Computed values

Ca3S5O (Imm2); PBEsol; energy of formation: -1.46 eV per atom
orthorhombic Pd2Ta (Immm, #71), Ga_Pd, substituted fraction x = 1/18; r²SCAN+SOC; substitution energy: 0.13 eV